Calculated properties

When Cr3Ga (Pm-3n) is measured, a = 4.645 Å (Cr3Si type). Cr3Ga [Pm-3n, no. 223] was studied in PBEsol, where its unit-cell parameter a equals 4.545 Å.